First-principles data

Measurements on Au (Fm-3m) find a work function of 5.2 eV (approximate value). According to PBEsol, the 4H-Au (0001) surface (space group P6₃/mmc, hexagonal) (film 12.0 angstroms in thickness) has a work function φ of 5.38 eV.

At the RPBE level, the Mo₃Ti₂ (100) surface (space group C2/m, monoclinic) (film 12.7 angstroms in thickness) shows a work function φ of 2.69 eV.

According to PBE, the InAg (112̄0) surface (space group P3m1, trigonal) (film 4.9 angstroms in thickness) has a work function φ of 4.05 eV.

According to PBE, the AlRe₂Y₂Sb (010) surface (space group Amm2, orthorhombic) (film 6.3 angstroms in thickness) has a work function φ of 3.83 eV.

At the HSE06 level, the (010) surface of TiRuO4 (space group Cmmm) (13.3 Å film) (remark: doubtful: this k-mesh is coarse for a metal) shows a work function φ of 6.25 eV.

According to PBE, the ordered Hf₀.₅Ti₀.₅Si (100) surface (space group Pmn2₁, orthorhombic) (film 7.4 angstroms in thickness) has a work function φ of 3.83 eV.

At the LDA level, the (11-20) surface of TiMoC2 (space group R-3m) (6.1 Å film) shows a work function φ of 4.44 eV.

At the r²SCAN level, the CaSb₂ (010) surface (space group P2₁/m, monoclinic) (film 4.3 angstroms in thickness) shows a work function φ of 4.39 eV.

At the vdW-DF-C09 level, the L11 CuPt (101̄0) surface (space group R3̄m, rhombohedral) (film 5.5 angstroms in thickness) shows a work function φ of 5.22 eV.

According to PW91, the B2 RuSi (110) surface (film 4.2 angstroms in thickness) has a work function φ of 4.65 eV.

According to LDA, a 2D sheet of CdCl2-type NiI₂ (space group R3̄m, rhombohedral) (4 monolayers) (remark: not the ground state) has a work function φ of 5.27 eV.

In the lab, HfN (Fm-3m) shows a work function of 3.7 eV. According to r²SCAN, the (001) surface of rock-salt HfN (space group Fm-3m) (4.5 Å film) has a work function φ of 2.71 eV.

According to PBE, the ordered Zr₀.₅Ti₀.₅N (110) surface (space group P4/mmm, tetragonal) (film 11.1 angstroms in thickness) has a work function φ of 2.44 eV.

At the PBEsol level, a slab model of the (100) surface of TaAs (t ≈ 9 Å, outermost As atoms replaced with Ge) shows a work function φ of 4.68 eV.

According to r²SCAN, the NiCoSi₂ (100) surface (space group P2₁, monoclinic) (film 13.2 angstroms in thickness) has a work function φ of 5.00 eV.

At the PBEsol level, the NiCoGeSi (010) surface (space group Pmc2₁, orthorhombic) (film 5.8 angstroms in thickness) shows a work function φ of 4.38 eV.

Experimentally, VO2 (P21/c) has a work function of 4.81 eV. At the LDA level, the rutile VO₂ (100) surface (space group P4₂/mnm, tetragonal) (film 9.1 angstroms in thickness) shows a work function φ of 6.00 eV.

According to PBEsol, the AlInCO (112̄0) surface (space group P3m1, trigonal) (film 5.1 angstroms in thickness) has a work function φ of 4.33 eV.

According to r²SCAN, the (010) surface of Ta2W2Mo (space group Fmm2) (9.1 Å film) has a work function φ of 4.82 eV.

At the LDA level, the (11-20) surface of KTiSe2 (space group R3m) (7.5 Å film) shows a work function φ of 2.52 eV.

At the vdW-DF-cx level, a sheet of CoSBr (space group Pmmn) (4 layers) shows a work function φ of 5.77 eV.

According to PBE, the (11-20) surface of RuCuAl4 (space group R-3m) (4.1 Å film) has a work function φ of 4.33 eV.

At the r²SCAN level, a slab model of the (001) surface of Fe₂MoB₄ (roughly 12 angstroms thick) (remark: doubtful) shows a work function φ of 4.34 eV.

According to PBE, a 2D sheet of MoTiPdS₆ (space group Cm, monoclinic) (3 monolayers) (remark: doubtful) has a work function φ of 5.65 eV.